Simulation summary

An atomically thin sheet of SnBiSbTe4 (R3m) (1 layer) was studied in r2SCAN+rVV10, where its computed band gap equals 0.88 eV.